Calculated properties

When TiAlRu2 (C2/m) is calculated with r2SCAN, the a is 6.014 Å, the unit cell dimension b is 6.017 Å, the c is 3.052 Å, the ρ is 8.331 g/cc, the average nearest-neighbor distance ⟨dNN⟩ is 2.617 Å and the avg. distance from Al to its 8 NNs is 2.617 Å. When α-quartz germanium(IV) oxide is calculated with HSE06, the a is 5.065 Å, the c is 5.700 Å and the ρ is 4.116 g/cc. When GeO2 (P3121) is measured, a = 4.987, c = 5.652 Å (α-quartz type, 299 K) and the density is 4.228 g/cm³ (α-quartz type, 298 K). We ran HSE06 on ScAlN2 (P4/mmm, no. 123) (under 3 GPa pressure) and found that its a is 3.031 Å, its c is 4.294 Å, its ρ is 4.207 g/cc, its average nearest-neighbor distance ⟨dNN⟩ is 2.143 Å, its smallest first-neighbour distance of scandium is 2.143 Å and its longest Sc bond length in the first coordination shell is 2.147 Å. We ran r2SCAN on scheelite-type barium tungsten oxide (I4_1/a, no. 88) and found that its a is 5.644 Å, its c is 12.68 Å, its ρ is 6.332 g/cc, its average nearest-neighbor distance ⟨dNN⟩ is 1.944 Å and its avg. distance from Ba to its 8 NNs is 2.768 Å. As measured, it has a = 5.614, c = 12.715 Å (tetragonal) and a density of 6.4 g/cm³ (tetragonal). When InAl4N5 (R-3m) (at 8 GPa) is calculated with r2SCAN, the a is 2.912 Å, the c is 36.06 Å, the ρ is 5.507 g/cc, the average nearest-neighbor distance ⟨dNN⟩ is 2.044 Å, the smallest first-neighbour distance of nitrogen is 2.008 Å and the longest N bond length in the first coordination shell is 2.232 Å. When iron mononitride (FeN) (I4/mmm, no. 139) is calculated with PBEsol, the a is 2.840 Å, the c is 4.006 Å, the ρ is 7.180 g/cc and the average nearest-neighbor distance ⟨dNN⟩ is 2.003 Å. When silver thioaluminate (AgAlS2) (R-3m, no. 166) is calculated with r2SCAN, the a is 3.525 Å, the c is 21.83 Å, the ρ is 4.219 g/cc, the average nearest-neighbor distance ⟨dNN⟩ is 2.369 Å and the minimum Ag–neighbor distance d_min is 2.356 Å. In the lab, AgAlS2 (chalcopyrite, I-42d) shows a density of 3.94 g/cm³. When Rb2CaThSe4 (P2/m, no. 10) is calculated with r2SCAN, the a is 7.495 Å, the unit cell dimension b is 4.386 Å, the c is 8.330 Å, the ρ is 4.828 g/cc, the average nearest-neighbor distance ⟨dNN⟩ is 3.062 Å and the lattice parameter β (conventional cell) is 107.6 degrees. We ran r2SCAN on YWO4 (Cmmm, no. 65) and found that its a is 6.800 Å, its unit cell dimension b is 6.941 Å, its c is 3.299 Å, its ρ is 7.182 g/cc, its average nearest-neighbor distance ⟨dNN⟩ is 1.998 Å and its smallest first-neighbour distance of oxygen is 1.888 Å. We ran r2SCAN on AgPbTeF (P4/nmm) (at 6 GPa) and found that its a is 4.189 Å, its c is 9.458 Å, its ρ is 9.239 g/cc, its average nearest-neighbor distance ⟨dNN⟩ is 2.687 Å, its smallest first-neighbour distance of fluorine is 2.524 Å and its longest F bond length in the first coordination shell is 2.524 Å. We ran r2SCAN on NaBa4CuC2O10 (I-42m, no. 121) (under 12 GPa pressure) and found that its a is 5.611 Å, its c is 14.79 Å, its ρ is 5.848 g/cc, its average nearest-neighbor distance ⟨dNN⟩ is 1.774 Å, its smallest first-neighbour distance of oxygen is 1.277 Å and its longest O bond length in the first coordination shell is 1.800 Å. When VNi2Al3 (P4/mmm, no. 123) is calculated with r2SCAN, the a is 2.781 Å, the c is 9.712 Å, the ρ is 5.509 g/cc and the average nearest-neighbor distance ⟨dNN⟩ is 2.507 Å. When MgZnS2 (I-42d) (+3% uniaxial strain along [110]) is calculated with HSE06, the a is 5.641 Å, the c is 10.82 Å, the ρ is 2.969 g/cc, the average nearest-neighbor distance ⟨dNN⟩ is 2.381 Å, the smallest first-neighbour distance of sulfur is 2.359 Å and the longest S bond length in the first coordination shell is 2.463 Å. When Mg2ScCu (P4mm, no. 99) is calculated with r2SCAN, the a is 3.164 Å, the c is 7.824 Å, the ρ is 3.331 g/cc and the average nearest-neighbor distance ⟨dNN⟩ is 2.846 Å. We ran r2SCAN on RuPdGa2 (Fm-3m, no. 225) and found that its a is 6.055 Å, its ρ is 10.38 g/cc and its average nearest-neighbor distance ⟨dNN⟩ is 2.622 Å. When SnGe2C (R3m, no. 160) (under 6 GPa pressure) is calculated with r2SCAN, the a is 3.707 Å, the c is 18.43 Å, the ρ is 6.267 g/cc, the average nearest-neighbor distance ⟨dNN⟩ is 2.130 Å, the smallest first-neighbour distance of tin is 2.242 Å and the longest Sn bond length in the first coordination shell is 2.242 Å.